DFT results

Q: What does r²SCAN give for monoclinic Y2Si in C2/m?
A: The formation energy from the elements is -0.6 eV/atom.

Q: What does r²SCAN give for orthorhombic ZrTi2Te in Cmcm?
A: The formation energy from the elements is -0.5 eV/atom.

Task: estimate the r²SCAN result for tetragonal VNi14Cu in P4/mmm.
Answer: formation energy from the elements 0.0 eV/atom

Q: What does r2SCAN+rVV10 give for monoclinic C9H9N5O3 in Cc?
A: The formation energy from the elements is -0.1 eV/atom.

Q: What does r2SCAN+rVV10 give for tetragonal Li2TlInTe4 in I-4?
A: The formation energy from the elements is -0.6 eV/atom.

Task: estimate the r²SCAN result for orthorhombic Sc2NiGa2 in Amm2.
Answer: formation energy from the elements -0.6 eV/atom

Task: estimate the r2SCAN+rVV10 result for orthorhombic KAgThS3 in Cmcm.
Answer: formation energy from the elements -1.6 eV/atom

Q: What does r²SCAN give for monoclinic La2AlSn in P21/m?
A: The formation energy from the elements is -0.7 eV/atom.

Task: estimate the r²SCAN result for Nb14WMn in P4/mmm.
Answer: formation energy from the elements 0.0 eV/atom

Task: estimate the r²SCAN result for trigonal AlTiTaO6 in P-31c.
Answer: formation energy from the elements -3.2 eV/atom

Q: What does r²SCAN give for TlAg3F7 in Cm?
A: The formation energy from the elements is -1.5 eV/atom.

Q: What does r²SCAN give for monoclinic Ba9PdPt3 in P21/m?
A: The formation energy from the elements is -0.6 eV/atom.

Q: What does r²SCAN give for orthorhombic YbIn2S4 in Cccm?
A: The formation energy from the elements is -1.2 eV/atom.

Q: What does r²SCAN give for rhombohedral FrSr2IO6 in R3?
A: The formation energy from the elements is -1.8 eV/atom.

Q: What does r²SCAN give for rhombohedral Mg2Pt3Sn2 in R3m?
A: The formation energy from the elements is -0.7 eV/atom.

Task: estimate the r²SCAN result for Zr6AgO in P-1.
Answer: formation energy from the elements -0.7 eV/atom

Q: What does r2SCAN+rVV10 give for triclinic C6H9IS3 in P-1?
A: The formation energy from the elements is 0.0 eV/atom.

Q: What does r²SCAN give for cubic Y2AgGa in Fm-3m?
A: The formation energy from the elements is -0.5 eV/atom.

Task: estimate the r²SCAN result for monoclinic CaZn3Ga2 in C2/m.
Answer: formation energy from the elements -0.3 eV/atom

Task: estimate the r2SCAN+U+rVV10 result for monoclinic K3Na3FeCl8 in C2/m.
Answer: formation energy from the elements -2.0 eV/atom

Q: What does r2SCAN+rVV10 give for triclinic CH4BaN6O4 in P-1?
A: The formation energy from the elements is -0.7 eV/atom.

Q: What does r²SCAN give for monoclinic RbKAgF6 in Cm?
A: The formation energy from the elements is -2.0 eV/atom.

Task: estimate the r²SCAN result for tetragonal Zr2WZn in P4/mmm.
Answer: formation energy from the elements -0.1 eV/atom

Q: What does r²SCAN give for hexagonal Y10Ga3Bi3 in P-62m?
A: The formation energy from the elements is -0.7 eV/atom.

Q: What does r²SCAN give for orthorhombic BaCaZnO3 in Cmcm?
A: The formation energy from the elements is -2.5 eV/atom.

Q: What does r²SCAN give for monoclinic CoSn6Sb in C2/m?
A: The formation energy from the elements is 0.1 eV/atom.

Task: estimate the r²SCAN result for monoclinic MnSi in P21/c.
Answer: formation energy from the elements -0.2 eV/atom
When MnSi (P213) is measured, the formation enthalpy is -0.314 eV/atom (298 K).

Q: What does r2SCAN+rVV10 give for monoclinic SnNTe in P21/c?
A: The formation energy from the elements is -0.1 eV/atom.

Q: What does r²SCAN give for orthorhombic Ni2PtS4 in Imma?
A: The formation energy from the elements is -0.5 eV/atom.

Q: What does r²SCAN give for monoclinic La6Ag3N in P21/c?
A: The formation energy from the elements is -0.4 eV/atom.

Q: What does r2SCAN+rVV10 give for Na2AgSnBr5 in Cmc21?
A: The formation energy from the elements is -1.1 eV/atom.

Task: estimate the r²SCAN result for tetragonal Pd2AgCd3 in P4/mmm.
Answer: formation energy from the elements -0.3 eV/atom